Calculated properties

Co-Ni-Rh compound Co₂NiRh (space group I4/mmm, no. 139); r²SCAN + spin-orbit coupling; magnetocrystalline anisotropy energy per unit volume: -0.89 MJ/m³; magneto-crystalline anisotropy energy E_MCA: -0.087 meV per magnetic atom
Ti2MnPdSb2 (space group R3m); r²SCAN + spin-orbit coupling; m_L(Mn) with spins along the c direction: 0.026 μB; orbital contribution to the Mn magnetic moment with spins oriented along the a axis: 0.022 μB
Sr2VN3 (space group C2/c), interstitial V, in the growth that favours it most; r²SCAN with HSE06 band edges; ΔH_f (E_F = E_VBM + E_g/2): 1.85 eV
Ba-Sr-Ag compound Ba₃Sr₂Ag₂ (space group C2/m, no. 12); DFT (r2SCAN); plasma energy ħω_p: 1.60 eV; square root of the mean-square Fermi velocity: 2.32 ×10⁵ m/s; bulk resistivity × electron mean free path: 48.2 ×10⁻¹⁶ Ω m²; smallest intraband plasma frequency: 1.27 eV; highest plasma frequency ω_p in any direction: 1.77 eV; resistivity scaling figure of merit ρλ for the best axis: 41.2 ×10⁻¹⁶ Ω m²
BaAu2SnSeS3 (space group P1); r²SCAN+rVV10; rms atomic displacement of barium per Cartesian direction at 298 K: 0.151 Å; rms atomic displacement of gold per Cartesian direction at 298 K: 0.137 Å; rms atomic displacement of tin per Cartesian direction at 298 K: 0.121 Å; rms atomic displacement of selenium per Cartesian direction at 298 K: 0.133 Å; rms atomic displacement of sulfur per Cartesian direction at 298 K: 0.134 Å
zincite (zinc(II) oxide), substitutional Ge on the Zn site; r²SCAN with HSE06 band edges (remark: further charges may be stable); transition level ε(+/0) measured from the VBM: 2.49 eV
interface between amorphous Ti₀.₈Y₀.₂O₁.₉ and InGaP₂; DFT (r2SCAN) (remark: a learned potential made the glass; this method failed its lab check); insulator mass density ρ: 3.843 g/cm^3; ε_∞ of the gate dielectric: 4.634
FrPoF6 (space group R-3m); DFT (r2SCAN); formation energy: -2.33 eV/atom
PdS₂/InSe van der Waals heterostructure; r²SCAN+rVV10; interfacial dipole shift: 0.014 eV
Zn2SnO4 (space group P4122), Al on Sn's site, in the growth that favours it most; r²SCAN with HSE06 band edges; ΔH_f (E_F = E_VBM + E_g/2): 1.44 eV
CuSiAsS (space group R3m, no. 160); GW (G0W0@r²SCAN); computed min. direct gap: 1.37 eV; computed energy gap including spin-orbit interaction: 1.11 eV; computed minimum direct band gap with spin-orbit coupling: 1.37 eV
Ba₆PN₂ (space group C2/m, no. 12); r²SCAN+rVV10; occupation n_5p per Ba atom: 6.0; DOS-weighted average of E − E_VBM over occupied Ba 5p states: -13.93 eV; occupation n_3p per P atom: 4.8; DOS-weighted average of E − E_VBM over occupied P 3p states: -1.89 eV; occupation n_2p per N atom: 4.7; DOS-weighted average of E − E_VBM over occupied N 2p states: -1.82 eV
interface between amorphous Ti₀.₉Y₀.₁O₁.₉₅ and Si; r²SCAN with hybrid band edges (remark: a learned potential made the glass; this method failed its lab check); CBO (barrier for electrons): 0.288 eV
Ba-Ir-Ga compound BaIrGa (space group P4/nmm, no. 129); r²SCAN+rVV10; electric field gradient V_zz at Ir: 26.6 ×10²¹ V/m²; η of the EFG at Ir: 0.00
triclinic silver dimolybdate, substitutional Fe on the Mo site, atomic position 2i: 0.33, 0.32, 0.75; r²SCAN with HSE06 band edges; classical barrier ΔE_b for non-radiative hole capture in the -2 charge state: 0.73 eV
Cr₂Se₃ (dichromium triselenide) (space group R-3c, no. 167); r²SCAN + spin-orbit coupling; magnetocrystalline anisotropy energy per unit volume: -0.054 MJ/m³; magneto-crystalline anisotropy energy E_MCA: -0.017 meV per magnetic atom